Computed values

Within PBE0-D3(BJ)/SMD//B3LYP-D4, the NH₃ + Si(OH)₂(SiH₃)₂ reaction yielding Si(OH)₂(NH₂)(SiH₃) + SiH₄ in water (undissociated molecules at 1 mol/L in pure water, no explicit solvent) (remark: checked against only a few measurements) is found to have a Gibbs free energy of reaction at 25 °C of -64.5 kJ/mol. gas-phase dissociative attachment (e + SnCl(OH)₂ → OH⁻ + SnCl(OH)) was studied in r2SCAN-D4//ωB97X-D3(BJ) (remark: not checked against measurements), where its reaction threshold energy from thermochemistry at 0 K equals 0.26 eV. Within HSE06, CsCl-type ScRh (r2SCAN structure) is found to have a mean Fermi velocity vF of 8.33 ×10⁵ m/s. An In atom (bonded to 6 O; 3.78 Å from the defect) at an O vacancy holding two H (charge 0; as two H on metals; the missing O was bonded to 2 In and 2 Zn; nearest metals In at 2.0 Å, Zn at 2.2 Å, In at 2.3 Å, Zn at 2.5 Å and Zn at 3.5 Å) in amorphous InGaZnO4 of low density (5.53 g/cm³) was studied in LAK on r2SCAN geometries (remark: such values missed their lab check, which had only other elements; a learned potential made the glass), where its ¹¹⁵In NMR quadrupolar coupling parameter C_Q equals 139 MHz. Within LAK, a stack of amorphous ZrO2 between TiN(001) electrodes (interface 1) (remark: one small model of the interface; the same calculation in HSE06 failed its lab check on electron barriers) is found to have a hole barrier height from the Fermi level to the oxide VBM of 3.36 eV. Within a collision-limit estimate on ωB97M-V//PBE0-D3(BJ), the gas-phase reaction Ga(iPr-fmd) → Ga + iPr-fmd (iPr-fmd: N,N'-diisopropylformamidinato) (remark: not checked against measurements) is found to have a log10 of an upper bound on the high-pressure rate constant in s⁻¹ at 200 °C of -21.5, a log10 of an upper bound on the high-pressure rate constant in s⁻¹ at 300 °C of -14.8 and a log10 of an upper bound on the high-pressure rate constant in s⁻¹ at 400 °C of -10.0. Within r2SCAN+rVV10, the band of the antisymmetric C-H stretch of CH3 bonded to Si (6 modes per cell) at the reacting site after the step SiMe3Cl → SiMe3* + Cl* on bare Si(100), with buckled dimers (p(2×2)) (1.2 nm² cell) (remark: the product may have lower forms) is found to have an average length of the bonds undergoing the stretching vibration of 1.094 angstrom and a Cartesian force constant of the bonded pair projected onto the bond axis of 30.0 eV/Å². Within rev-vdW-DF2, the band of the antisymmetric N-C stretch of CH3 bonded to N (mixed with the skeletal bend at Hf bonded to five N; 2 modes per cell) at the reacting site after the step N-H* + Hf(NMe2)4 → N-Hf(NMe2)3* + HNMe2 on AlN(10-10), with one NH2 on each top Al and one H on each top N (0.9 nm² cell) (remark: the product may have lower forms) is found to have an average length of the bonds undergoing the stretching vibration of 1.451 angstrom. The reaction Si-C + H2S → Si-SH + H-C of one molecule with one Si-C bond in Si₃₆N₂₂C₂₈H₅₄ model of a-SiCN:H at 39 at% H (at one 1.84 Å bond picked as typical, with the attacked Si bonded to 2 N and 2 C, and the leaving C to 2 H and 2 Si at angles of 106°, 113° and 114° to the bond, before the molecule comes) was studied in r2SCAN+rVV10 (remark: the glass is a bond-switching model), where its Bader effective charge of the Si being attacked equals 2.92 e and its QTAIM charge of the leaving C atom equals -1.45 e. the ligand redistribution SiH₂I₂(g) + Zn(C₂H₅)₂(g) → SiHI₂CH₂CH₃(g) + ZnH(C₂H₅)(g) was studied in ωB97M-V//ωB97X-D3(BJ) (remark: not checked against measurements), where its enthalpy of reaction at 298 K equals -46.2 kJ/mol, its molar Gibbs energy change on reaction at 100 °C and a pressure of 1 bar equals -42.6 kJ/mol, its molar Gibbs energy change on reaction at 200 °C and a pressure of 1 bar equals -42.1 kJ/mol, its molar Gibbs energy change on reaction at 300 °C and a pressure of 1 bar equals -41.6 kJ/mol and its molar Gibbs energy change on reaction at 400 °C and a pressure of 1 bar equals -41.3 kJ/mol. Within harmonic transition-state theory on RPBE//rev-vdW-DF2, Ti(NH₂)Br(ads) → Ti(NH)Br(ads) + H(ads) on TiN(100) with mixed N/Ti termination (remark: the barrier may be too low, as DFT didn't follow the whole path) is found to have a log10 kf(200 °C) in s⁻¹ of 5.4, a log10 kf(300 °C) in s⁻¹ of 6.7, a log10 kf(400 °C) in s⁻¹ of 7.6 and a 300 °C reverse rate constant per site at unit coverages, log10(k/s⁻¹) of 10.3. a wurtzite-phase GaN (0001) layer between two grounded O-terminated RuO₂ (101) contacts (8 cation planes thick, rutile RuO2 strained to fit the film, single domain, planes counted from the interface that the polarization points away from) was studied in r2SCAN+rVV10 (remark: not checked against measurements; the electrode is strained by up to 5.2%; an electrode reconstructed; an interface reacted), where its average atoms-in-molecules (AIM) charge per cation in cation layer 1 equals 1.67 e, its average atoms-in-molecules (AIM) charge per cation in cation layer 2 equals 1.62 e, its average atoms-in-molecules (AIM) charge per cation in cation layer 3 equals 1.62 e, its average atoms-in-molecules (AIM) charge per cation in cation layer 4 equals 1.62 e, its average atoms-in-molecules (AIM) charge per cation in cation layer 5 equals 1.62 e and its average atoms-in-molecules (AIM) charge per cation in cation layer 6 equals 1.62 e.